KGeTaS<sub>5</sub> in P-1 by r2SCAN -> unit-cell parameter a 7.012 Å, b-axis lattice constant 7.073 Å, c-axis length 9.030 Å
MnRbCs<sub>2</sub>O<sub>4</sub> in Imm2 by MACE-MPA-0 (machine-learned potential) -> Hill shear modulus 9.09 GPa, VRH-averaged elastic modulus E 23.69 GPa, ν<sub>VRH</sub> 0.303, longitudinal wave speed c<sub>L</sub> in a polycrystal 2.801 km s⁻¹, v<sub>t</sub> (polycrystal) 1.490 km s⁻¹, Θ<sub>D</sub> (elastic) 172.2 K
Cd<sub>4</sub>MgTe<sub>5</sub> in R3m by HISS -> calculated lowest direct bandgap 2.058 eV
NiPt<sub>3</sub>Zr<sub>2</sub>Si<sub>4</sub> in P-4m2, palladium substituting for nickel (Pd<sub>Ni</sub>), on 1 of 4 sublattice sites by mBEEF (remark: doubtful: it includes the strain energy of another functional's geometry) -> ΔE<sub>sub</sub> 0.0 eV
NbHf<sub>3</sub>VC<sub>5</sub>, slab cut parallel to the (010) plane, slab thickness of about 9 Å, surface indexed in the ordered cell by PBEsol -> DOS near E<sub>F</sub> (about ±0.2 eV) 0.234 states/eV per atom
WPt3 in P63/mmc, (10-10) surface, 9.5 Å film by HSE06 (remark: doubtful: it includes the strain energy of another functional's geometry) -> surface energy 1.9 J/m2
Rh<sub>5</sub>TiSc<sub>2</sub>B<sub>2</sub> in P4/mbm, carbon substituting for boron (C<sub>B</sub>), on 1 of 8 sublattice sites by HISS -> DOS near E<sub>F</sub> (about ±0.4 eV) 0.190 states/eV per atom
Al<sub>4</sub>AuPtBa<sub>2</sub>, slab cut parallel to the (010) plane, slab thickness of about 8 Å, indexed in the ordered cell, Al atoms nearest the surface replaced with In by r2SCAN -> calculated energy gap 0.0 eV
Li2RaSnSe4 in I-42m by HSE06 -> reciprocal of the direction-averaged inverse hole effective mass 0.787 m_0
Al<sub>7</sub>Ag<sub>2</sub>Ca<sub>3</sub> in R-3m, neutral calcium vacancy (V<sub>Ca</sub>) (20-fold site), relative to the pure elements, supercell of 48 atoms by r2SCAN -> formation energy E<sub>f</sub> 3.0 eV
divanadium pentoxide in P2<sub>1</sub>/c, 2D slab, 2 ML by HSE06+D3(BJ) -> m<sub>e</sub>* 0.96 m_0
W<sub>5</sub>Nb<sub>2</sub>C<sub>7</sub> in P-6m2, boron substituting for carbon (B<sub>C</sub>) (site 2 of 4), 14.3% B-doped by PBEsol -> DOS near E<sub>F</sub> (about ±0.4 eV) 0.412 states/eV per atom